Crystal & Symmetry & Case & Functional & Remark & Effective phonon energy (charge +1, along the +1/0 configuration coordinate) [meV] & Relaxation energy (charge 0, from the geometry of charge +1) [eV] & Huang Rhys factor (charge 0, from the geometry of charge +1) & Effective phonon energy (charge 0, along the +1/0 configuration coordinate) [meV] & Emission width at 0 K (electron capture at charge +1) [eV] \\
\hline
hafnia & Pca2₁ & Lu atom occupying a Hf lattice site, μ_tot(q = +1) = 2 μB, μ_tot(q = 0) = 1 μB & r²SCAN & the same atoms are lower as another defect; one charge would lose its carrier to a band; such values missed their lab check & 19 & 0.66 & 17 & 27 & 0.41 \\